Simulation summary

trigonal Ge2SiC in P3m1 by GGA-PBE → density of states within about 0.2 eV of the Fermi level 0.171 states/eV per atom, mean Fermi velocity 4.492 10⁵ m/s
trigonal ZrTiS4 in P-3m1, neutral titanium vacancy, 24-atom supercell by PBE+D3(BJ) (remark: doubtful: the moment doesn't fit the electron count, so bands are partly filled on this k-mesh) → net spin moment of the cell 1.001 μB, largest spin moment on one atom 0.100 μB
rhombohedral Hf3ZrCN3 in R3m, neutral zirconium-on-hafnium antisite (site 3 of 3), 32-atom cell, chemical potentials of the pure elements by GGA-PBE → formation energy 0.10 eV
orthorhombic TiTaSi4 in F222 by r2SCAN meta-GGA → formation energy -0.50 eV per atom
monoclinic gallium oxide, (1 0 0) surface, film thickness 17.9 Å by GGA-PBE (remark: doubtful: it includes the strain energy of another functional's geometry) → surface energy 0.43 J/m²
hexagonal BaPtSb in P-6m2, neutral platinum vacancy, 24-atom cell, chemical potentials of the pure elements by r2SCAN meta-GGA → formation energy 1.18 eV
Ni3SnO4, 2D sheet by GGA-PBE (remark: doubtful: the cell and its end members may not have kept one structure) → energy of mixing from SnO and NiO as such sheets -39.05 meV/atom
CuAu-ordered InGaSb2 in P-4m2 by GGA-PBEsol → volume 31.6 Å³ per atom